First-principles data

Task: estimate the hybrid DFT (HSE06) result for C on O's site with added F near the interface of amorphous SiO2 on amorphous InGaZnO4 (model 2) (1.9 Å into the amorphous InGaZnO4 from interface 1) (remark: one site in one model; includes a wider rearrangement of the stack; an unsure charge correction; its depth differs with its charge; not checked against measurements).
Answer: passivation reaction energy referenced to F2 molecules, with the Fermi level at mid-gap of amorphous InGaZnO4 (negative = exothermic) -2.39 eV and reaction energy of passivation by HF with release of 1/2 H2, Fermi level at midgap of amorphous InGaZnO4 (negative = exothermic) 0.51 eV

Task: estimate the DFT (r2SCAN) result for the oxygen-vacancy–fluorine complex near the interface of HfO2-capped GaN(0001) (a-HfO2/GaN(0001) Ga-face, interface 1, 0.8 Å into the a-HfO2) (remark: one site in one model; includes a wider rearrangement of the stack; a lower structure may be missing; not checked against measurements).
Answer: reaction energy ΔE of passivation by atom exchange with F2 molecules, for a Fermi level in the middle of the GaN band gap (ΔE < 0 if exothermic) -5.63 eV and passivation energy E_pass (HF in, 1/2 H2 out, negative = exothermic) at midgap Fermi level of GaN -2.81 eV

Q: What does DFT (r2SCAN) give for a V_O–F pair near the amorphous Al2O3/β-Ga2O3(-201) heterointerface (within non-crystalline Al2O3, 1.4 Å from interface no. 1) (remark: one site in one model; a lower structure may be missing; not checked against measurements)?
A: The passivation reaction energy (negative if exothermic) exchanging atoms with F2 molecules (Fermi level at mid-gap of β-Ga2O3) is -5.22 eV and the passivation reaction energy (negative if exothermic) from HF, releasing 1/2 H2 (Fermi level at mid-gap of β-Ga2O3) is -2.41 eV.

Task: estimate the hybrid DFT (HSE06) result for V_O + F near the interface of a-ZrO2 on a-Al2O3 (within non-crystalline Al2O3, 1.9 Å from interface no. 1) (remark: one site in one model; a lower structure may be missing; not checked against measurements).
Answer: passivation reaction energy referenced to F2 molecules, with the Fermi level at mid-gap of amorphous ZrO2 (negative = exothermic) -3.13 eV and reaction energy of passivation by HF with release of 1/2 H2, Fermi level at midgap of amorphous ZrO2 (negative = exothermic) -0.22 eV